{"compound": "amorphous InGaZnO4 of low density (4.75 g/cm³)", "system": "H atom (neighbours Ga at 1.54 Å (which has 3 O); nearest O at 2.80 and 2.81 Å) at interstitial H (charge -1; as H on metal; nearest metals Ga at 1.5 Å, Ga at 3.6 Å, Ga at 3.6 Å and Zn at 3.9 Å)", "method": "HSE06 on r²SCAN geometries", "remark": "such values missed their lab check, which had only other elements; a learned potential made the glass; usually not the lowest form at this charge", "²H quadrupole coupling constant C_Q [MHz]": 0.079, "asymmetry parameter of the nuclear quadrupole interaction": 0.01}
{"compound": "amorphous In-Ga-Zn oxide (In:Ga:Zn = 1:1:4)", "system": "H atom (neighbours Zn at 1.58 Å (which has 3 O), Zn at 1.70 Å (4 O); nearest O at 2.24 and 2.53 Å) at an O vacancy holding one H (charge -1; as H on metal; the missing O was bonded to 4 Zn; nearest metals Zn at 1.5 Å, Zn at 1.7 Å, In at 2.1 Å, Zn at 2.7 Å and Zn at 3.3 Å)", "method": "HSE06 on r²SCAN geometries", "remark": "such values missed their lab check, which had only other elements; a learned potential made the glass; it may ionize in a larger cell; metals trap two of the electrons, and in HSE06 such forms are almost never as stable as charge +1", "²H quadrupole coupling constant C_Q [MHz]": 0.069, "asymmetry parameter of the nuclear quadrupole interaction": 0.55}
{"compound": "amorphous 2:1:3 indium-gallium-zinc oxide", "system": "H atom (of a hydroxyl; nearest O at 0.986 and 1.88 Å; its O has Zn at 2.07 Å (which has 5 O), In at 2.23 Å (6 O), In at 2.30 Å (6 O)) at interstitial H (charge +1; as a hydroxyl; nearest metals In at 2.3 Å, Zn at 2.5 Å, In at 2.6 Å, Zn at 3.0 Å and In at 3.1 Å)", "method": "HSE06 on r²SCAN geometries", "remark": "such values missed their lab check, which had only other elements; a learned potential made the glass", "²H quadrupole coupling constant C_Q [MHz]": 0.236, "asymmetry parameter of the nuclear quadrupole interaction": 0.05}